bare AlSb(110) surface, reaction AsH3(g) → AsH2* + H* (dissociative adsorption; AsH2 goes to the Al atom and H to the Sb atom) at two bonded surface atoms (bare Al and bare Sb), periodic surface cell, 1.61 nm² by r2SCAN+rVV10 → As-Al internuclear distance across the new bond in the optimized product structure 2.45 Å, H-Sb internuclear distance across the new bond in the optimized product structure 1.79 Å